Computed values

Crystal, Symmetry, Case, Theory, Average molybdenum 3d5/2 XPS binding energy (initial-state estimate) [eV], Site-to-site spread (max − min) of Mo 3d5/2 binding energies in the initial-state approximation [eV]
calcium vanadium molybdenum oxide Ca12V7MoO32, "P1, #1", element: Mo, "r²SCAN, initial state alone", 229.71, 0.00